monoclinic TaCuBaS4 (P2_1/m, monoclinic) / DFT-HSE06 / calculated smallest valence-to-conduction band separation at the same k-point: 2.49 eV / calculated band gap with SOC: 2.11 eV / calculated spin-orbit-corrected direct band-gap energy: 2.48 eV
hexagonal Cu9Mg2La (P6_3/mmc, hexagonal) / DFT-r2SCAN / number of 5d electrons per lanthanum atom in filled states: 2.8 / centre of gravity of the occupied La 5d states with respect to the Fermi energy: -2.86 eV / number of 4f electrons per lanthanum atom in filled states: 0.2 / centre of gravity of the occupied La 4f states with respect to the Fermi energy: -2.36 eV / number of 3d electrons per copper atom in filled states: 9.8 / centre of gravity of the occupied Cu 3d states with respect to the Fermi energy: -3.16 eV
monoclinic RhSbTe4 (P2/m, monoclinic) / r²SCAN+rVV10 / stiffness matrix element C46: -12.2 GPa
monoclinic In3AgSr2 (Cm, monoclinic) / DFT-r2SCAN / average Bader charge of Sr: 1.35 e / average Bader charge of Ag: -0.83 e / average Bader charge of In: -0.62 e
tetragonal ordered Hf0.5Ti0.5PdCuAl (P-4m2, tetragonal) / DFT-r2SCAN / atomic volume: 14.9 Å³ per atom
monoclinic Mo4InK5O16 (C2/c, monoclinic) / r²SCAN + SOC / hole-band spin splitting: 0.00 meV / spin-splitting coefficient α_VB: 0.00 eV Å / energy separation of the spin-split conduction bands: 0.00 meV / coefficient α of the linear-in-k spin splitting in the conduction band: 0.00 eV Å
monoclinic RuNb2Te4 (C2/m, monoclinic) / DFT-r2SCAN / formation enthalpy: -0.40 eV per atom
triclinic GeTeCl (P-1, triclinic) / r²SCAN+rVV10 / formation enthalpy: -0.46 eV per atom
Ca2TiMoO6 (P21/c) / r²SCAN+U / maximum spin moment within an atomic sphere: 1.06 μB / total energy of the lowest non-AM ordering minus that of the lowest AM ordering: -20 meV per magnetic atom
TiNi9Al2 (P4/mmm) / DFT-r2SCAN / hyperbolic bandwidth: 0.00 eV / interband ε_2 averaged over 800–2500 nm: 50
NbW6Mo3 (P21/m) / DFT-r2SCAN / Nb-site V_zz: 1.08 ×10²¹ V/m² / EFG asymmetry parameter η at the Nb site: 0.25 / size of the Nb NMR quadrupolar coupling C_Q: 8.37 MHz / highest Nb NQR frequency: 1.39 MHz
Ba2Mg12Ag5 (R-3m) / DFT-r2SCAN / 450 nm reflectance: 67 % / 550 nm reflectance: 72 % / 633 nm reflectance: 70 % / 650 nm reflectance: 69 %